DFT results

LAK on r2SCAN geometries gives a Ga atom (bonded to 4 O; 3.08 Å from the defect) at interstitial H (charge -1; as H on metal; nearest metals In at 1.8 Å, Zn at 2.1 Å, In at 2.8 Å, Ga at 3.1 Å and Zn at 3.3 Å) in a-InGaZnO₄ (cooling rate 270 K/ps) (remark: such values missed their lab check; a learned potential made the glass; usually not the lowest form at this charge; includes a lasting rearrangement of the glass) a gallium-71 quadrupolar coupling C_Q of 20.5 MHz.